First-principles data

As2 Ca2 S1 Sr2 (space group I4/mmm) / DD-RSH-CAM / computed bandgap energy 1.54 eV
I2 K1 Tl1 (space group R3m) / PBEsol / elastic Debye temperature θD 103.9 K